Sr3(BO3)2 (space group R-3c) / r²SCAN, harmonic / top of the phonon spectrum by r2SCAN: 1329 cm⁻¹ / lowest phonon among the waves that double the cell (negative if imaginary) by r2SCAN: 40 cm⁻¹ / ratio of the lowest phonon gap's upper edge to its lower (1 if there is no gap) by r2SCAN: 1.54 / harmonic heat capacity per volume at 298 K by r2SCAN: 2.138 MJ/(m³·K)
Sr2ZnSbP (space group Cmc21), (021) surface / DFT (r2SCAN) (remark: may be polar) / surface energy: 0.8 J/m2
Ge2SiAs3 (space group C2/m) / hybrid DFT (HSE06) / calculated band gap: 1.2 eV
Ba2LaSbO6 (space group R-3) / DFT (r2SCAN) / energy of formation: -2.9 eV/atom